formula & symmetry & case & method & result \\
\hline
YAgSi & P-62m, No. 189 & - & PBE & volume 20.1 Å³ per atom \\
Cu2TlSe2 & I4/mmm & (101) surface, 3.7 Å film & PBEsol & surface formation energy 0.37 J/m2 \\